non-crystalline Al₃O₃N, reaction Al-N + H2O → Al-OH + H-N of one molecule with one Al-N bond, at one 1.88 Å bond picked for a low product, with the attacked Al bonded to 4 O and 1 N, and the leaving N to 4 Al at angles of 89°, 109° and 110° to the bond, in the product
functional: r2SCAN+rVV10
remark: a learned potential made the glass; other bonds change too; the molecule splits at another bond first; the attacked bond doesn't fully break
distance from the attacked Al to the leaving N: 1.99 Å
distance from the attacked Al to the molecule's O: 1.98 Å
distance from the molecule's O to the transferred H: 2.84 Å
distance from the leaving N to the transferred H: 1.03 Å

non-crystalline AlN, reaction Al-N + H2 → Al-H + H-N of one molecule with one Al-N bond, at one 2.09 Å bond picked for a low transition state, with the attacked Al bonded to 4 N, and the leaving N to 4 Al at angles of 107°, 107° and 130° to the bond, in the product
functional: r2SCAN+rVV10
remark: a learned potential made the glass; other bonds change too; the molecule falls apart with no barrier
distance from the attacked Al to the leaving N: 3.32 Å
distance from the attacked Al to the molecule's attacking H: 1.65 Å
distance from the molecule's attacking H to the transferred H: 1.57 Å
distance from the leaving N to the transferred H: 1.04 Å